Computed values

Ir4Ni (R-3m, No. 166), -3% equibiaxial strain in (0001), other strain components zero by DFT-PBEsol (remark: without LO-TO splitting) => highest Γ-point phonon frequency 292 cm^-1